DFT results

DD-RSH-CAM gives phosphorus incorporated on the magnesium sublattice (PMg) in rutile magnesium fluoride a nearest-neighbour P–Mg distance, charge state -4 of 2.58 angstrom, an off-centre displacement of the P atom at charge -4 of 1.79 angstrom, a nearest-neighbour P–Mg distance, charge state -5 of 2.53 angstrom and an off-centre displacement of the P atom at charge -5 of 1.89 angstrom.